Calculated properties

Within r2SCAN, Y incorporated on the Pd sublattice in PdTa (P4/nmm) (1 of 16 replaced) is found to have a substitution energy E_sub of 2.46 eV.